Simulation summary

amorphous Si3N4 with 4.3 NH2 and 4.3 NH per nm², reaction N-H* + TiI4 → N-TiI3* + HI, 1.16 nm² cell, gas at 10 Pa by transition-state theory on HSE06-D3(BJ)//r2SCAN+rVV10 (remark: r2SCAN+rVV10 missed its lab check on sticking probabilities; its edge-sharing tetrahedra may be unusually reactive; one patch of a glass that a learned potential made; the slab has a lower form) => Arrhenius activation energy for reaction from the adsorbed state (250 °C) 0.50 eV, log10 of the surface reaction rate constant relative to the adsorbed state, k in s⁻¹, T = 250 °C 6.4, log10 of the reaction probability per impingement at T = 250 °C 0.0
wurtzite GaN alloyed with Sc at 33.3% of the cation sites, (0001) layer under equibiaxial strain of +3%, one Ga$_{32}$Sc$_{16}$N$_{48}$ special quasi-random cell, domain-wall-free polarity inversion through the h-BN-like layered structure by DFT-r2SCAN => spontaneous polarisation along c, taken as half the switched charge 100.4 μC/cm²
clean Ir(111) surface, O atom (in MoO2; bonded to Mo) of the adsorbed product of the step MoO2Cl* → MoO2* + Cl* (earlier: MoO2Cl2 dissociates at its bond to Cl), at a coverage of 0.98/nm² by r2SCAN on r2SCAN+rVV10 geometries (remark: the product may have lower forms) => atoms-in-molecules (AIM) charge on O in the ground state -0.84 e, net Bader charge of the core-ionized oxygen atom, core-hole charge included -0.60 e, increase in the adsorbate's Bader electron population with the core hole (an overestimate of the charge transfer) 0.92
the reactant complex of the gas-phase ligand exchange RhCl(PF3)2 + Al(CH3)3 → Rh(CH3)(PF3)2 + Al(CH3)2Cl, singlet by ωB97M-V//ωB97X-D3(BJ) (remark: not checked against measurements) => ΔH_298 with respect to the isolated reactants -135.9 kJ mol⁻¹
Mo [Im-3m], Pt on Mo's site at the top of the slip by 1/2[11-1] on (112) by RPBE on r2SCAN geometries (remark: not checked against measurements) => ΔE$_{seg}$ (site adjacent to the fault plane, nearest position, negative = segregation favored) -1.047 eV
SiClCH2CHCH2* → SiCH2CHCH2* + Cl* on the Si-terminated CoSi2(111) surface by harmonic transition-state theory on rev-vdW-DF2 (remark: this method missed its lab check on barriers; the saddle has no imaginary mode on a rigid slab) => log10 of the forward rate coefficient in s⁻¹ at 200 °C 3.4, log10 of the forward rate coefficient in s⁻¹ at 300 °C 5.2, log10 of the forward rate coefficient in s⁻¹ at 400 °C 6.4, log10 of the reverse rate constant in s⁻¹ at 300 °C, per site at unit coverages 5.7
gas-phase protolysis Ir(MeCp)(chd) + N2H4 → Ir(NH2NH)(chd) + MeCpH, MeCpH: 1-methylcyclopentadiene, chd: 1,3-cyclohexadiene by r2SCAN-D4//ωB97X-D3(BJ) (remark: the same calculation in ωB97M-V missed its lab check on activation energies; the saddle lies below the separated products) => H(TS) − H(separated reactants) at 298 K on the singlet (S = 0) surface 111.7 kJ mol⁻¹
wurtzite gallium mononitride [P6$_3$mc, hexagonal], complex of an O-on-N substitution and a vacancy on the Ga sublattice, charge -1, spin 1/2, about C1 symmetry, nucleus: Ga with 4 N at 1.95 to 1.96 Å, 3.49 Å from the atom with the most spin by DFT-HSE06 (remark: the isotropic part lacks core polarization) => ⁶⁹Ga principal hyperfine coupling constant (smallest in magnitude) -6.38 MHz, intermediate-magnitude principal value of the ⁶⁹Ga hyperfine tensor -7.61 MHz, principal value of A(⁶⁹Ga) with the greatest magnitude -7.96 MHz
Na atom inserted into amorphous GeO$_2$, charge state +1, E$_F$ at midgap, averaged over the lowest-energy site of each cell by r2SCAN+rVV10 on r2SCAN geometries (remark: not checked against measurements; a learned potential made the glass) => insertion energy relative to bulk Na -3.48 eV, solution energy relative to an isolated Na atom -4.61 eV
amorphous Ga-Zn oxide (Ga:Zn = 1:2), O atom (bonded to 2 Ga and 2 Zn; 2.95 Å from the defect) at an O vacancy holding one H (charge -1; as H on metal; the missing O was bonded to 2 Ga and 2 Zn; nearest metals Ga at 1.8 Å, Zn at 2.6 Å, Zn at 2.8 Å, Zn at 3.3 Å and Zn at 3.4 Å) by HSE06 on r2SCAN geometries (remark: such values missed their lab check; a learned potential made the glass; metals trap two of the electrons, and in HSE06 such forms are almost never as stable as charge +1; includes a lasting rearrangement of the glass) => ¹⁷O NMR quadrupolar coupling parameter C_Q -3.05 MHz
amorphous In-Ga-Zn oxide (In:Ga:Zn = 2:1:1), O atom (bonded to 3 In and 1 Zn at 1.98 to 2.48 Å), defect-free, quenched sample 3 by HSE06 on r2SCAN geometries (remark: such values missed their lab check; a learned potential made the glass; the sign means little, as η is near 1) => ¹⁷O NMR quadrupolar coupling parameter C_Q 0.97 MHz
SiHI_ads → SiI_ads + H_ads on silicon-terminated tetragonal MoSi$_2$(112) by harmonic transition-state theory on RPBE//rev-vdW-DF2 (remark: the surface itself rearranges) => log10 of the forward rate coefficient in s⁻¹ at 200 °C 7.0, log10 of the forward rate coefficient in s⁻¹ at 300 °C 8.1, log10 of the forward rate coefficient in s⁻¹ at 400 °C 8.8, log10 of the reverse rate constant in s⁻¹ at 300 °C, per site at unit coverages 5.7
intermediate in the aqueous cleavage of the Si-F bond of Si(OSiH3)3-F (a cluster model of fluorinated SiO2) by OH⁻, 3 further explicit waters, etchant at 1 mol/L, associative path; at this point: adduct by B3LYP-D4/C-PCM => length of the Si–F bond to the leaving group 1.744 Å
Ge (Fd-3m) with P on 1.85% of the Ge sites (8.1×10²⁰ cm⁻³), periodic array of neutral dopants, at the undoped r2SCAN lattice, no spin-orbit coupling, conduction band edge taken at L by DFT-r2SCAN (remark: the same calculation in HSE06 missed its lab check; the sampled k-points may miss some valleys) => m*$_e$,opt 0.184 m0, unscreened Drude plasma energy 2.47 eV
Al-substituted rutile TiO$_2$ (16-f.u. supercell, 2 Al_Ti, 1 oxygen vacancy), lowest-energy configuration found, (001) film under +1% biaxial strain, space group Cm, ideal rutile axes with a ≤ b by DFT-PBEsol (remark: not checked against measurements; the rutile cell can't hold a distortion that may lower it) => a 4.626 Å, unit cell parameter b 4.626 Å, length of lattice vector c 2.916 Å, unit-cell volume per formula unit (V/Z) 31.20 Å³, maximum lattice angle deviation from 90° 1.1 °
W(110) surface reaction AlH(N(CH$_3$)$_3$) → AlH + N(CH$_3$)$_3$ (all species adsorbed) by optB88-vdW//rev-vdW-DF2 (remark: this method puts whole depositions too far uphill) => Δ$_r$E for separately adsorbed species 0.47 eV